Within r²SCAN, Y₆Pt₂Sn (Immm) is found to have a unscreened plasma energy of free electrons of 1.53 eV, a least unscreened plasma energy over polarisations of 1.39 eV, a lowest plasmon of 12.68 eV, a plasmonic quality −ε1/ε2 at 633 nm of 0.16, a sunlight absorbed by an opaque piece of 45 % and a daylight through a 10 nm film of 32 %.
Within r²SCAN+rVV10, SrCaN (C2/m) is found to have a volume of 26.5 Å³/atom.
Cs2Rb2PuO6 (C2/m) was studied in r²SCAN, where its distance to the next valence band equals 0.00 eV.
Within r²SCAN, CsBrF₂ (R3̄m) is found to have an electrons per atom (filled shells, Cs 5p) of 6.0, a band centre from the valence band top (filled shells, Cs 5p) of -5.81 eV, an electrons per atom (filled shells, Br 4p) of 4.6, a band centre from the valence band top (filled shells, Br 4p) of -1.35 eV, an electrons per atom (filled shells, F 2p) of 5.5 and a band centre from the valence band top (filled shells, F 2p) of -2.77 eV.
Ta₂VFe (P4/mmm) was studied in r²SCAN, where its site moments (Ta) equals -0.16 μB, its site moments (V) equals -0.66 μB and its site moments (Fe) equals 1.46 μB.
Within r²SCAN, Mg₅RuZn₆ (Cmmm) is found to have a reflectance (450 nm) of 66 %, a reflectance (550 nm) of 65 %, a reflectance (633 nm) of 67 % and a reflectance (650 nm) of 67 %.
Within r²SCAN, Mg₃Rh₂In (Cmmm) is found to have an electrons per atom (filled shells, Rh 4d) of 8.8, a band centre from the Fermi level (filled shells, Rh 4d) of -2.12 eV, an electrons per atom (filled shells, In 5s) of 1.3, a band centre from the Fermi level (filled shells, In 5s) of -6.54 eV, an electrons per atom (filled shells, In 5p) of 2.9 and a band centre from the Fermi level (filled shells, In 5p) of -3.23 eV.
Within r²SCAN, VMoB4 (Immm) is found to have an interband ε2 (3 eV) of 12 and an interband ε2 (5 eV) of 8.4.
Within r²SCAN, Ni₂PtSb (P4/mmm) is found to have an interband ε2 (3 eV) of 13 and an interband ε2 (5 eV) of 9.7.
MgRh₂In (Fm3̄m) was studied in r²SCAN, where its unscreened plasma energy of free electrons equals 5.59 eV, its lowest plasmon equals 14.55 eV, its plasmonic quality −ε1/ε2 at 633 nm equals 0.12, its sunlight absorbed by an opaque piece equals 41 %, its daylight through a 10 nm film equals 29 % and its mean interband ε2 from 800 to 2500 nm equals 18.
Mg₃Pd₁₂Pt (P4/mmm) was studied in r²SCAN, where its resistivity times mean free path along worst axis equals 12.3 ×10⁻¹⁶ Ω m².
Zr₆CI₁₂ (R3̄) was studied in r²SCAN+rVV10, where its volume equals 32.5 Å³/atom.
Hf₃Co₂Pd₂As₄ (Pm) was studied in r²SCAN, where its states at Fermi level with spin-orbit coupling equals 0.43 per eV per atom.
Within r²SCAN+rVV10, Ba₂MgPd₄Bi₃ (P4̄m2) is found to have a mean Bader charge (Ba) of 1.26 e, a mean Bader charge (Mg) of 1.44 e, a mean Bader charge (Pd) of -0.88 e and a mean Bader charge (Bi) of -0.15 e.
KNa₂AgBr₄ (Cmcm) was studied in r²SCAN+rVV10 shifted to the HSE06 gap, where its onset of direct absorption at 1 per μm equals 4.20 eV, its calculated onset above band gap equals 0.05 eV, its onset of direct absorption at 10 per μm equals 5.02 eV, its direct absorption at 589 nm equals 0.00 per μm and its efficiency of an ideal solar cell 0.5 μm thick by direct absorption equals 0.0 %.
RbLiRe₂O₈ (C2/m) was studied in r²SCAN, where its energy of formation equals -1.98 eV/atom.